First-principles data

Wadsley–Roth Nb$_9$VO$_{25}$, F incorporated on the O sublattice by a hydrogen-like model (on r2SCAN's band mass) (remark: a hydrogen-like estimate) => defect's deepest level by HSE06, from the nearer band edge 0.00 eV, dopant donor level below the conduction-band bottom, by HSE06 0.00 eV